Calculated properties

Within HSE06 on r²SCAN geometries, the inclusion of four hexagonally stacked layers on (111) in AlSb (F-43m) (both faces together) is found to have a −eΔφ across the fault, going toward the cation face (φ = electrostatic potential) of 0.016 eV.